Simulation summary

Task: estimate the r2SCAN+rVV10 + harmonic transition-state theory on rescaled r2SCAN geometries and vibrations result for N_i migration in hexagonal TiB2 (#191) (in the direction of most rapid transport, [001]) (remark: not checked against measurements; one hop wasn't confirmed by a DFT saddle, so a barrier may be higher; most of the impurity would be trapped at vacancies, so a measured diffusivity would be lower; reaching this path from the most stable site may cost more).
Answer: log10 of the diffusion coefficient in m²/s at 100 °C -12.0, log10 of the diffusion coefficient in m²/s at 400 °C -9.9, log10 of the diffusion coefficient in m²/s at 800 °C -8.9, effective activation energy of diffusivity, −k_B d(ln D)/d(1/T), at 400 °C 0.34 eV and log₁₀[D₀/(m² s⁻¹)] at 400 °C -7.3